Computed values

Formula; Space group; System; Theory; Result; experiment
Th2B3C2; Cmmm; -; DFT (PBEsol); total magnetic moment per atom 0.00 μB per atom; -
GeSSeSr; #26; -; r2SCAN+rVV10; formation energy -1.38 eV/atom; -
barium lead oxide (Ba2PbO3); #3; -; HSE06 hybrid DFT; calculated lowest direct bandgap 2.76 eV; -
cesium zinc indium telluride (CsZn2InTe4); #40; -; r2SCAN meta-GGA; cell volume per atom 37.0 A^3/atom; -
calcium silver tin telluride (CaAg2Sn2Te4); #166; -; DFT (PBE); formation energy -0.49 eV/atom; -
calcium imide (CaNH); #107; -; HSE06 hybrid DFT; calculated lowest direct bandgap 3.52 eV; -
chromium niobium nitride (CrNbN); #129; -; r2SCAN+rVV10, for the best-conducting or the mean polarisation; lowest plasmon energy for the most conductive or the average polarisation 17.51 eV; -
MgZn; Fd-3m; -; r2SCAN meta-GGA; cell volume per atom 17.2 A^3/atom; -
Al2O3; Pna21; -; r2SCAN meta-GGA; r2SCAN high-frequency relative permittivity 3.03; Al2O3 (sapphire, R-3c): electronic permittivity = 3.071 (single crystal, extrapolated from visible refractive index, refractive index dispersion)
potassium trifluorostannate(II) (KSnF3); #161; -; r2SCAN meta-GGA; "ε_inf 2.47; lowest optical phonon frequency at Γ 66 cm-1; max. Gamma-point phonon frequency (incl. LO/TO splitting) 484 cm-1; mean wavenumber of the polar vibrational modes 178 cm-1"; -
potassium vanadium tungsten oxide (KVWO6); #9; -; r2SCAN meta-GGA; cell volume per atom 14.7 A^3/atom; -
thallium thulium uranium oxide (Tl3TmU5O18); #2; temperature: 300; r2SCAN meta-GGA; "phonon thermal conductivity κph in the direction where it is highest, from the Boltzmann equation with r2SCAN at 300 K 3.48 W/(m K); average LTC at 300 K excluding isotope scattering, from r2SCAN Boltzmann transport calculations 3.05 W/(m K); Γ_4ph/Γ_total of heat-carrying phonons at 300 K (r2SCAN, BTE) 10 %; phonon mean free path at 50% cumulative lattice thermal conductivity at 300 K (BTE, r2SCAN) 9.4 nm"; -
CoF3NiO; #8; -; r2SCAN+U; "maximum on-site magnetic moment 2.82 μ_B; magnetic polarization J 0.00 T; energy gain of the FM state over the most stable alternative spin configuration -64 meV per magnetic atom"; -
magnesium ruthenium hydride (Mg2RuH6); #12; -; r2SCAN meta-GGA; total magnetic moment per atom 0.00 μB per atom; -
strontium yttrium platinum arsenide (SrYPt2As2); #194; -; anisotropic Eliashberg theory in PBEsol; anisotropic Eliashberg Tc 0.7 K; -
SSc4Se4; #87; -; DFT (PBEsol); total magnetic moment per atom 0.00 μB per atom; -
intermetallic NiCu4Al2; #166; wavelength: 800, thickness: 10; DFT (PBEsol); "minimum plasma energy over polarizations 7.02 eV; plasma frequency anisotropy ωp,mid/ωp,max along the principal axes 1; reflectivity at 800 nm 84 %; plasmonic figure of merit −ε′/ε″ at 800 nm 2.37; L* 76; red–green coordinate a* 9"; -
actinium aluminum sulfide (Ac3AlS6); #36; -; r2SCAN meta-GGA; "maximum electromechanical coupling coefficient k_t² 0.3 %; d33,max 2.4 pC/N; largest e33 over all crystal orientations 0.17 C m⁻²; maximum effective transverse piezoelectric coefficient e31,f 0.17 C m⁻²; largest g33 over all crystal orientations 22.7 mV m/N; maximum energy harvesting figure of merit e31,f²/ε 0.3 GPa"; -
Ba8Pt3As; P-3m1; -; r2SCAN meta-GGA; cell volume per atom 48.1 A^3/atom; -
thallium tetrachloroaurate (TlAuCl4); #15; -; an optimally tuned hybrid (PBE-based); "optimally tuned αSR 37.1 %; ⟨r²⟩ − ⟨r⟩² of the Wannier function used for tuning 1.34 Å²"; -
F5I2OTa; #8; -; r2SCAN meta-GGA; "I EFG Vzz 222.20 10²¹ V/m²; ηQ(I) 0.02; ¹²⁷I NQR frequency ν2 (±3/2 ↔ ±5/2) 1108.8 MHz"; -
Pb; Fm-3m; -; r2SCAN+rVV10; "ρ_calc 11.30 g/cm^3; crystal binding energy relative to isolated atoms 3.10 eV/atom; DOS(EF) 0.48 per eV per atom"; density = 11400 kg/m³ (annealed), cohesive energy = 195 kJ/mol, or 2.02 eV per atom (atomisation enthalpy)
strontium zinc arsenide (SrZn2As2); #164; -; r2SCAN meta-GGA; ε_inf 10.73; -
holmium scandium niobium carbide (HoScNb2C4); #74; -; r2SCAN meta-GGA; cell volume per atom 12.4 A^3/atom; -